Computed values

compound & symmetry & system & method & remark & result \\
\hline
aqueous conversion of [TiO(C3H2O4)(OH)2]²⁻ (distorted square pyramidal, singlet, ligand bound by 2 carboxyl O) to [Ti(C3H2O4)(OH)4]²⁻ (trigonal bipyramidal, singlet, ligand bound by 1 carboxyl O) & - & balanced by liquid water; ligand, in any protonation state: malonate & PBE0-D3(BJ)/SMD//B3LYP-D4 with no outer waters & not checked against measurements & ΔG° at 25 °C 20.0 kJ/mol \\
Al(EtCp)Cl2 adsorbed on Al/Co-terminated CoAl(110) & - & - & optB88-vdW//rev-vdW-DF2 & the same calculation in rev-vdW-DF2 missed its lab check on binding energies & harmonic ΔG$_{ads}$ at 200 °C, 10 Pa -1.59 eV; harmonic ΔG$_{ads}$ at 300 °C, 10 Pa -1.28 eV; harmonic ΔG$_{ads}$ at 400 °C, 10 Pa -0.98 eV \\
Mo(HN(CH3)2)(N(CH3)2)3N adsorbed on Mo/N-terminated β-Mo2N(001) & - & - & r2SCAN+rVV10//rev-vdW-DF2 & the same calculation in rev-vdW-DF2 missed its lab check; some starts fell apart, so it may be short-lived & formation energy referenced to solid Mo and gas-phase CH$_{4}$, NH$_{3}$ and H$_{2}$ 4.83 eV \\
hydrogen-terminated 4H-SiC(0001) with one Si-H bond per top-layer Si atom & - & etch step (*C)3SiH + NF2(g) → (*C)3Si• + NHF2(g) (NF2• taking H), 0.98 nm² surface cell & rev-vdW-DF2//r2SCAN+rVV10 & not checked against measurements; on the hexagonally stacked one of this polytype's two terraces & pre-reaction adsorption energy (negative = favorable) -0.10 eV; ΔE$_{rxn}$ with reactants and products at infinite separation 0.59 eV; E(adsorbed products) − E(separated reactants) 0.35 eV; energy required to desorb the volatile reaction product 0.24 eV \\
gas-phase ion-pair formation e⁻ + tBuNHNH2 → (CH3)2CNHNH2⁺ + CH3⁻ + e⁻ & - & parent molecule: tert-butylhydrazine & CCSD(T)//ωB97X-D3(BJ) & not checked against measurements & 0 K thermochemical limit for the reaction 8.56 eV \\
LaSi$_{2}$ & I4$_{1}$/amd, tetragonal & missing La atom & r2SCAN + dilute-defect thermodynamics with r2SCAN vibrations & this method missed its lab check on diffusion in compounds & log10 c$_{eq}$ (per lattice site) at 400 °C, stoichiometric composition -6.1; lg c$_{d}$ at thermal equilibrium, 400 °C, +0.2 at.% La off stoichiometry, c$_{d}$ per lattice site -13.3; lg c$_{d}$ at thermal equilibrium, 400 °C, +0.2 at.% Si off stoichiometry, c$_{d}$ per lattice site -2.5 \\
amorphous HfO2 with 6.7 OH per nm² & - & reaction O-H* + Ru(EtCp)2 → O-Ru(EtCp)* + EtCpH (Ru(EtCp)2 = bis(ethylcyclopentadienyl)ruthenium) at a full inhibitor layer of acetylacetone (enol) (bound by Hacac + OH* → C5H7O2* + H2O; 3.3 per nm²), 1.19 nm² cell & HSE06-D3(BJ)//r2SCAN+rVV10 & not checked against measurements; a surface atom is drawn up, over an unknown barrier; one patch of a glass that a learned potential made & ΔE, separated reactants → adsorbed products 3.46 eV; reaction energy between isolated reactants and isolated products 4.13 eV \\
bare β-Si$_{3}$N$_{4}$(10$\bar{1}$0) slab & - & etch step SF4(g) → F (on 1 Si) + SF3 (on 2 N), with the surface's N-Si and N-Si parted (SF4 breaking its S-F bond), 1.32 nm² surface cell & r2SCAN+rVV10 & not checked against measurements; no saddle was found & activation energy barrier with the start of the path taken as zero 0.00 eV \\
the aqueous equilibrium [TaO(OH)3(H2O)2] + C4H7NO4 ⇌ [Ta(C4H5NO4)(OH)3] + 3 H2O & - & ligand, in any protonation state: L-aspartate & ωB97M-V/SMD//B3LYP-D4 with 12 explicit outer waters & not checked against measurements, and ωB97M-V/SMD's mean absolute error on binding constants is 1.8 log units & logarithm of the equilibrium constant (log_10 K) at 25 °C 3.4; standard Gibbs free energy of reaction at 25 °C -19.4 kJ/mol \\
one V atom on defect-free freestanding single-layer GaSe & - & relaxed adsorbed position, 64 atoms per periodic cell of the sheet & r2SCAN+rVV10 & - & highest occupied eigenvalue aligned to the electrostatic vacuum potential on the atom's side -3.86 eV; lowest unoccupied eigenvalue aligned to the electrostatic vacuum potential on the atom's side -3.41 eV \\
amorphous InGaO_x (In/Ga = 1/2) & - & Ga atom (bonded to 4 O; 3.01 Å from the defect) at an O vacancy holding one H (charge +1; as H on metal; the missing O was bonded to 2 In and 1 Ga; nearest metals Ga at 1.9 Å, In at 2.2 Å, In at 2.4 Å, Ga at 3.0 Å and Ga at 3.4 Å) & r2SCAN & such values missed their lab check; a learned potential made the glass & ⁷¹Ga quadrupole coupling C_Q (eQV_zz/h) -12.0 MHz; η$_{Q}$ 0.61 \\
NaCl-type MgO–BeO superlattice with (110) orientation & - & cation planes per layer: 2 and 2, stress: zero, space group: P1, axes: pseudocubic with a ≤ b & PBEsol on r2SCAN+rVV10 geometries & this method missed its lab check; the rock-salt cell is probably only metastable & high-frequency dielectric constant along a 3.12; ε$_{∞}$ (E ∥ b) 3.11; electronic (ion-clamped) permittivity along c 3.11 \\
B substituting for Si at the coincidence interface of tetragonal WSi2(110) with Ti-terminated TiN(111) & - & one solute atom per 0.71 nm², matched at 4:9 surface cells, rotated by 0.2°, TiN strained by 1.2% and 0.4% & PBEsol & the same calculation in r2SCAN missed its lab check; an idealized interface, with no sites tried inside the TiN; the conductor would break within itself first & solute-induced change in the work of separation per solute atom in the Rice-Wang model, solute on the WSi$_{2}$ side after fracture (negative = embrittling) 0.83 eV \\
gaseous TaH & - & name: tantalum monohydride & r2SCAN-D4//ωB97X-D3(BJ) & a ground state's spin is unsure & E$_{el}$(quintet) − E$_{el}$(triplet) -0.11 eV \\
otherwise clean Si$_{0.5}$Ge$_{0.5}$(001)-2×1 with its in-plane lattice constant fixed to that of Si (strain −2.0%) & - & reaction PH* → P* + H* (decomposition of an adsorbed fragment; the group's H moves to a surface Si atom that is two bonds from its site) bridging the two atoms of one dimer (Si and Si), 2.36 nm² surface cell & transition-state theory on r2SCAN+rVV10 & this method missed its lab check on barriers; one random arrangement of the alloy; the path was followed in a higher electronic state & log10 k (k in s⁻¹) at 400 °C 6.0; log10 k (k in s⁻¹) at 600 °C 7.6; log10 k (k in s⁻¹) at 800 °C 8.6; log10 k (k in s⁻¹) at 1000 °C 9.3 \\
amorphous In-Ga-Zn-O (In:Ga:Zn = 1:2:1) & - & O atom (bonded to 1 In and 2 Ga at 1.85 to 2.14 Å), non-defective cell, melt-quench realization 4 & LAK on r2SCAN geometries & such values missed their lab check; a learned potential made the glass & NQCC C_Q for ¹⁷O 4.56 MHz \\
gas-phase reaction YCp2(NCO) → YCp2 + NCO & - & - & a collision-limit estimate on ωB97M(2)//PBE0-D3(BJ) & not checked against measurements & common logarithm of an upper bound on the high-pressure-limit rate constant in s⁻¹ at 200 °C -40.4; common logarithm of an upper bound on the high-pressure-limit rate constant in s⁻¹ at 300 °C -30.2; common logarithm of an upper bound on the high-pressure-limit rate constant in s⁻¹ at 400 °C -23.0 \\
anatase TiO2 & I41/amd & Ru on Ti's site & DD-RSH-CAM & less sure for a partly filled d or f shell & (0/+) charge transition level above the VBM 2.68 eV; (0/+) charge transition level below the CBM 1.98 eV; (-/0) charge transition level above the VBM 3.55 eV; (-/0) charge transition level below the CBM 1.11 eV; (2-/-) charge transition level above the VBM 4.34 eV; (2-/-) charge transition level below the CBM 0.32 eV \\
gaseous Te(tBu)F & - & name: (tert-butyl)fluorotellurium & ωB97M-V without VV10//ωB97X-D3(BJ) & not checked against measurements & mean static electronic polarizability volume α′ 13.6 Å^3 \\
clean (110) surface of molybdenum & - & hexanethiol adsorbed, 1.12 nm² supercell & r2SCAN+rVV10 & - & adsorption-induced dipole moment per cell, positive if its positive end points away from the surface 0.62 e Å; ΔWF upon adsorption -1.02 eV; zero-point energy (ZPE) contribution to the adsorption energy -0.01 eV; entropy of adsorption in the harmonic approximation at 250 °C and 1 bar -199 J/(mol K) \\
reaction SbO$_{2}$(OH)⁺(g) → SbO(OH)⁺(g) + O(g) & - & - & ωB97M-V//ωB97X-D3(BJ) & not checked against measurements; unsure, as CCSD(T) disagrees & fragmentation energy at 0 K 0.90 eV \\
the reaction Al(C2H5)3Cl* → Al(C2H5)3* + Cl* on Al-terminated θ-CuAl2(001) & - & - & optB88-vdW//rev-vdW-DF2 & the same calculation in rev-vdW-DF2 missed its lab check; the saddle is mainly another motion than the bond's breaking & E$_{a}$ from the adsorbed reactant 0.45 eV \\
polar orthorhombic (Pca21) ZrO2 with Sm on 6.25% of the cation sites and compensating vacancies on 1.56% of the O sites & - & stress-free, one quasi-random Zr30Sm2O63 cell & PBEsol & not checked against measurements & B$_{H}$ 199 GPa; shear modulus (Voigt–Reuss–Hill average) 93 GPa \\
bixbyite Y$_{2}$O$_{3}$ & - & substitutional C impurity at the Y site, Wyckoff position 24d, 6 O neighbors, mean distance 2.28 Å, chemical potentials referenced to the elemental phases (Δμ$_{i}$ = 0) & rev-vdW-DF2 with HSE06 band edges & not checked against measurements & formation energy with the Fermi level at midgap 8.82 eV; favoured charge state with the Fermi energy at the middle of the band gap 1 e \\
gas-phase reaction [InMe2(OMe)]2 → 2 InMe2(OMe) & - & - & ωB97M-V//PBE0-D3(BJ) & not checked against measurements & Δ$_{diss}$H(298 K) 208.1 kJ/mol; reaction free energy at 298 K and 1 bar 148 kJ/mol; reaction free energy at 500 K and 1 bar 107 kJ/mol; reaction free energy at 700 K and 1 bar 66 kJ/mol \\
amorphous In-Ga-Zn-O (In:Ga:Zn = 1:3:6) & - & O atom (neighbours Ga at 1.94 Å (which has 3 O), Zn at 2.00 Å (4 O), Zn at 2.01 Å (4 O), In at 2.25 Å (6 O); 2.6 Å from the defect) at an O vacancy (charge +1; the missing O was bonded to 1 Ga and 3 Zn; nearest metals Ga at 1.7 Å, Zn at 2.1 Å, Zn at 2.4 Å, Zn at 2.7 Å and Zn at 3.3 Å) & r2SCAN & a learned potential made the glass; this form is never the stable one in HSE06 & s-orbital spin population in the atom's PAW sphere 0.013 electrons; p-projected spin density integrated over the atomic PAW sphere 0.067 electrons \\
amorphous InGaO_x (In/Ga = 1/1) & - & O atom (bonded to 4 In; 2.71 Å from the defect) at an O vacancy (charge +2; the missing O was bonded to 3 In; nearest metals In at 1.9 Å, In at 2.3 Å, In at 2.4 Å, In at 3.1 Å and Ga at 3.2 Å) & r2SCAN & not checked against measurements; a learned potential made the glass; without the cell's charged background, about 0.2 eV higher per unit of positive charge; with the core hole its sign may differ & initial-state O 1s core-level binding energy shift relative to the O average in the defect-free film 0.16 eV; defect-induced initial-state shift in the O 1s binding energy of the same atom 0.30 eV \\
freestanding (100)-oriented Hf$_{0.5}$Zr$_{0.5}$O$_{2}$ thin film 6 cation layers thick, cut from the ferroelectric orthorhombic Pca2_1 phase & - & pristine surfaces, after in-plane lattice relaxation, polar axis [001], Hf and Zr occupying alternate planes, areas and face polarity assigned from the unrelaxed cut & r2SCAN+rVV10 & not checked against measurements; the film left that phase as it relaxed, and what it became depends on the search & mean Bader charge of the cations in cation layer 1 from the face the polarization points toward 2.61 e; mean Bader charge of the cations in cation layer 2 from the face the polarization points toward 2.65 e; mean Bader charge of the cations in cation layer 3 from the face the polarization points toward 2.66 e; mean Bader charge of the cations in cation layer 4 from the face the polarization points toward 2.66 e; mean Bader charge of the cations in cation layer 5 from the face the polarization points toward 2.65 e; mean Bader charge of the cations in cation layer 6 from the face the polarization points toward 2.61 e \\
CoH(PF$_{3}$)$_{3}$ on Co(0001) & - & - & r2SCAN+rVV10//rev-vdW-DF2 & the same calculation in rev-vdW-DF2 missed its lab check; some starts fell apart, so it may be short-lived & formation energy referenced to solid Co and gas-phase HF, PH$_{3}$ and H$_{2}$ -8.37 eV \\
gaseous Si(SiMe3)F3⁺ & - & doublet, cation of: trifluoro(trimethylsilyl)silane & ωB97X-D3(BJ) & - & ZPVE 3.272 eV \\
BaTiO$_{3}$ (perovskite, 8 f.u. cell, 2 Hf in place of Ti) & - & monoclinic Cm, one special quasirandom structure, stress-free, pseudocubic axes a ≤ b ≤ c & PBEsol on r2SCAN+rVV10 geometries & this method missed its lab check & high-frequency dielectric constant along a 5.58; ε$_{∞}$ (E ∥ b) 5.58; electronic (ion-clamped) permittivity along c 5.28 \\
RuAl & Pm$\bar{3}$m, cubic & under equibiaxial tensile strain in the (110) plane, relaxed along the normal & PBEsol & not checked against measurements; in r2SCAN an instability sets in before the peak & theoretical strength σ$_{th}$ under biaxial loading (first maximum of true stress vs. strain) 23.8 GPa; biaxial ε$_{eng}$ at σ$_{peak}$ 11.2 % \\